Y3Rh2PtIn3 in P-62m, no. 189; r2SCAN meta-GGA; 5s orbital population per In atom (occupied states) 1.1; indium 5s band centre (filled states only, Fermi level at zero) -6.01 eV; 5p orbital population per In atom (occupied states) 2.2; indium 5p band centre (filled states only, Fermi level at zero) -2.72 eV
CaPd4ZnSn2 in R-3m; r2SCAN meta-GGA; 4d orbital population per Pd atom (occupied states) 9.5; palladium 4d band centre (filled states only, Fermi level at zero) -3.29 eV; 3d orbital population per Zn atom (occupied states) 10; zinc 3d band centre (filled states only, Fermi level at zero) -7.55 eV; 5s orbital population per Sn atom (occupied states) 1.5; tin 5s band centre (filled states only, Fermi level at zero) -8.00 eV
Pt2CuZn3 in P-3m1, no. 164; r2SCAN meta-GGA; platinum 5d density of states at the Fermi energy per eV per platinum atom 0.27; copper 3d density of states at the Fermi energy per eV per copper atom 0.093; zinc 3d density of states at the Fermi energy per eV per zinc atom 0.009
TaCuSi in Imma, no. 74; r2SCAN meta-GGA; optical absorption per unit volume of a small spherical particle in water between 400 and 700 nm 12 μm²/μm³; optical absorption per unit volume of a small spherical particle in water between 700 and 1350 nm 4.5 μm²/μm³
CaMg2In in F-43m; r2SCAN meta-GGA; average Bader charge of Ca 1.21 e; average Bader charge of Mg 0.60 e; average Bader charge of In -2.42 e
NdRuAsO in P4/nmm, no. 129; r2SCAN meta-GGA; EFG tensor eigenvalue V_zz for Ru 4.27 ×10²¹ V/m²; EFG asymmetry (Ru) 0.00; absolute value of the nuclear quadrupole coupling constant of ruthenium 47.5 MHz; max. NQR freq. (Ru) 14.2 MHz; EFG tensor eigenvalue V_zz for As -5.87 ×10²¹ V/m²; EFG asymmetry (As) 0.00
Ca2LaNi8Pt in R-3m, no. 166; r2SCAN meta-GGA; size of the spin moment per nickel atom with spin-orbit interaction included 0.39 μB; net spin magnetic moment including spin–orbit interaction 2.45 μB per formula unit
Pd2PtSn8 in P-1, no. 2; r2SCAN meta-GGA; N(E_F) with SOC 0.47 per eV per atom
SrZn2AlGe in Imm2; r2SCAN meta-GGA; mean imaginary part of the interband dielectric function from 800 to 2500 nm 14
BaBiPtO6 in P312, no. 149; r2SCAN meta-GGA; volume scaling exponent of the magnetic moment 0.07; bulk modulus of elasticity 81.5 GPa
CaHgP2O7 in P-1, no. 2; HSE06 hybrid DFT; calculated band gap 4.00 eV
LiFeSi2O6 in P2_1/c, no. 14; r2SCAN+U; effective mass of electrons 29.00 m_0
Ba2FePtO6 in Fm-3m; r2SCAN+U; 5p orbital population per Ba atom (occupied states) 5.9; barium 5p band centre (filled states only, Fermi level at zero) -10.65 eV; 3d orbital population per Fe atom (occupied states) 5.7; iron 3d band centre (filled states only, Fermi level at zero) -6.08 eV; 5d orbital population per Pt atom (occupied states) 7.4; platinum 5d band centre (filled states only, Fermi level at zero) -4.56 eV
NbV3W in C2/m, no. 12; r2SCAN meta-GGA; ρλ along the worst axis 8.94 ×10⁻¹⁶ Ω m²; current spin polarisation P -2 %
BaLaS2F in P4/nmm; r2SCAN+rVV10 shifted to the HSE06 gap; calculated E_onset − E_g 1.77 eV; absorption threshold for vertical transitions at α = 10 μm⁻¹ 3.53 eV; optical absorption coefficient for vertical transitions at a wavelength of 589 nm 0.47 per μm; ideal solar cell efficiency for a 0.5 μm thick absorber with direct absorption only 10.4 %
LiAgCaCl4 in Imma, no. 74; r2SCAN meta-GGA; E_form -1.93 eV atom⁻¹